First-principles data

| compound | space group | case | functional | result |
|---|---|---|---|---|
| cubic ScZrRh6Be | F-43m, No. 216 | - | DFT-r2SCAN | net magnetic moment μ 0.00 μ_B/atom |
| tetragonal Zr4N5 | I4/m, No. 87 | - | DFT-r2SCAN | shear modulus of elasticity 128 GPa; elastic modulus 319 GPa |
| hexagonal PaNiP | P63/mmc, No. 194 | - | DFT-r2SCAN | computed bandgap 0.00 eV |
| rhombohedral PbGeTe2 | R3m, No. 160 | - | r²SCAN+rVV10 | density ρ 7.29 g cm⁻³; decomposition energy (negative if stable) 47 meV/atom; crystal binding energy relative to isolated atoms 3.27 eV per atom |
| orthorhombic LiNiMnO4 | Imma, No. 74 | element: Li | r²SCAN+U | average binding energy of interstitial Li 3.37 eV per atom; average Li intercalation voltage 3.37 V; volumetric swelling on lithium uptake 2.8 %; incorporated Li content x (atoms/f.u.) 1; energy above competing phases after full Li insertion 37 meV/atom |
| hexagonal SrHg2F6 | P-62m, No. 189 | - | r²SCAN+rVV10 | density ρ 8.41 g cm⁻³; decomposition energy (negative if stable) 4 meV/atom; crystal binding energy relative to isolated atoms 3.50 eV per atom |
| rhombohedral Al3VO6 | R3, No. 146 | - | DFT-PBE | bulk modulus K 222 GPa |
| orthorhombic ThVO4F | Pnma, No. 62 | - | DFT-r2SCAN | mean atomic volume 15.8 Å^3/atom |
| tetragonal Ce2Rh2In | P4/mbm, No. 127 | - | DFT-r2SCAN | shear modulus of elasticity 29.1 GPa; elastic modulus 79 GPa |
| Li5Fe3Si2O10 | P-1 | - | r²SCAN+U | mean atomic volume 8.3 Å^3/atom |
| rhombohedral LiVO3 (lithium metavanadate) | R3c, No. 161 | - | DFT-PBE | mean atomic volume 9.8 Å^3/atom |
| tetragonal TlTbTe4 | P4/nbm, No. 125 | - | DFT-r2SCAN | mean atomic volume 33.9 Å^3/atom |